Simulation summary

reidite (ZrSiO4), (101)-oriented surface, thickness t = 12.9 Å | rigid-ion Morse (force field) | surface energy γ: 2.33 J m⁻²
IrPtO4 (P-421m, tetragonal) | MACE-MPA-0 (machine-learned potential) | frequency of the lowest Γ-point optical mode (negative values denote imaginary frequencies): 72.35 cm-1
In3AsSb2 (Cmc21, orthorhombic) | DFT (PBE) | length of lattice vector a: 5.921 Å | lattice parameter b: 6.274 Å | unit cell dimension c: 18.00 Å | ρ_calc: 6.586 g/cm³ | average nearest-neighbour interatomic distance: 2.860 Å | average distance from Sb to its 6 nearest neighbors: 3.075 Å
CaCl2-type CaBr2 (Pnnm, orthorhombic) | DFT (PBEsol) | formation energy: -2.18 eV per atom; vs measured: formation enthalpy = -161.3 kcal/mol, or -2.332 eV/atom
Ta3Nb3CP5 (R32, rhombohedral) | PET-OMat-S (machine-learned potential) | formation energy: -0.41 eV per atom
In3GaSe3S (P3m1, trigonal), neutral In on the Se site (InSe) (site 3 of 3), vs. pure elements, 32 atoms/cell | r2SCAN+D3(BJ)-ATM (remark: doubtful: it includes the strain energy of another functional's geometry) | ΔEf: 3.09 eV
Pd2Sb2TeSe (P21, monoclinic) | revTPSS (remark: doubtful: it includes the strain energy of another functional's geometry) | formation energy: -0.37 eV per atom
BaSrTi2O6 (Cm), P substituting for O (site 3 of 4), 8.33% P | DFT (PBEsol) | length of lattice vector a: 8.174 Å | lattice parameter b: 8.607 Å | unit cell dimension c: 3.876 Å | ⟨dNN⟩ (dopant site, 2-fold coordination): 2.362 Å | change in average atomic volume: 10.64 %
ilmenite-type MgSnO3 (R-3) | DFT (PBEsol) | length of lattice vector a: 5.279 Å | unit cell dimension c: 14.10 Å | ρ_calc: 5.593 g/cm³ | average nearest-neighbour interatomic distance: 2.045 Å | average distance from Sn to its 6 nearest neighbors: 2.090 Å; vs measured: a = 5.234 Å (rhombohedral)
Cu4OS (P-43m, cubic) | MACE-MPA-0 (machine-learned potential) | frequency of the lowest Γ-point optical mode (negative values denote imaginary frequencies): -36.85 cm-1
HfSnO4 (P21/m, monoclinic) | DFT (PBE) | average distance from Sn to its 4 nearest neighbors: 2.085 Å
TiSiO4 (Pmn21) | DFT (PBEsol) | formation energy: -2.93 eV per atom
FeO (P42/mmc) | PBE+U (remark: not the ground state) | computed Eg: 0.00 eV
GaAl2As3, film, in (100) orientation,, ≈10-Å-thick layer, film plane {110} in the underlying cubic frame | HSE06@PBE | computed Eg: 1.50 eV
(010)-oriented CoPtSi2 surface (Pmc21, orthorhombic), thickness t = 17.7 Å | DFT (PBEsol) | work function Φ: 4.79 eV
Sc2MgO4 (Fd-3m, cubic), neutral Sc vacancy (VSc), calculated in a cell of 28 atoms | AM05 | total magnetization of the cell: 3 Bohr magnetons | highest spin magnetic moment among all atomic sites: 0.453 Bohr magnetons
HfZr2SiO8 (I-4, tetragonal), neutral O vacancy (VO) (3-fold site), calculated in a cell of 24 atoms | PBE0@PBE | computed largest gap near EF: 3.289 eV | computed highest occupied to lowest unoccupied eigenvalue gap: 2.988 eV
PdNi2 (P-3m1, trigonal) | MEAM (force field) | frequency of the lowest Γ-point optical mode (negative values denote imaginary frequencies): 105.8 cm-1
ZrSe3 (P21/m, monoclinic), La incorporated on the Zr sublattice (LaZr), La doping level: 25% | DFT-LDA | D(E) averaged from about 0.4 eV below to about 0.4 eV above EF: 0.350 states/eV per atom
Na2PtH6 (Fm-3m), (111) surface, 12.5 Å film | PBE0@PBE | EA: 1.48 eV
Sn2GeSiO8 (P2, monoclinic), neutral Ge on the Si site (GeSi), calculated in a cell of 48 atoms | r2SCAN meta-GGA | mean radial displacement of the defect's first coordination shell (positive outward): 0.077 Å | maximum change in position of a host atom: 0.093 Å
ZrSnSe4, neutral Se-on-Sn antisite in a sheet, 36-atom cell | PW91 | work function Φ: 5.97 eV
Ti (P6/mmm, hexagonal), substitutional Ta (TaTi) (11-fold site), on 1 of 36 sublattice sites | r2SCAN meta-GGA | D(E) averaged from about 0.4 eV below to about 0.4 eV above EF: 1.007 states/eV per atom
Mn2CoAu (P4/mmm, tetragonal) | DFT (PBE) (remark: not the ground state) | D(E) averaged from about 0.2 eV below to about 0.2 eV above EF: 0.476 states/eV per atom | average vF: 4.873 10⁵ m/s | spin polarization P close to the Fermi level: -21.84 % | highest spin magnetic moment among all atomic sites: 3.476 Bohr magnetons
GeSb2Se4, isolated sheet | rev-vdW-DF2 (remark: doubtful) | EA: 4.96 eV
MgNiO2 (C2/m, monoclinic), neutral Ni vacancy (VNi) (site 2 of 2), vs. pure elements, 24 atoms/cell | vdW-DF2 (remark: doubtful: it includes the strain energy of another functional's geometry) | ΔEf: 0.65 eV
perovskite BaZrS3 (Pnma), (001) surface, 3.5 Å film | HSE06@PBE | EA: 3.40 eV
NbW2MoSe8 (Pmm2, orthorhombic) | DFT (PBEsol) | D(E) averaged from about 0.4 eV below to about 0.4 eV above EF: 0.263 states/eV per atom
MoSeTe (P-6m2) | rev-vdW-DF2 | length of lattice vector a: 3.418 Å | unit cell dimension c: 27.14 Å
Cd2SeTe (P3m1), neutral Te vacancy, 36-atom cell | DFT-LDA | computed largest gap near EF: 0.544 eV | computed highest occupied to lowest unoccupied eigenvalue gap: 0.544 eV
paraguanajuatite (Bi2Se3), isolated sheet, 3L | PBE+D4 | EA: 5.11 eV
In2AlPSb2 (Cm), (010) surface, 6.6 Å film | DFT-LDA | EA: 4.86 eV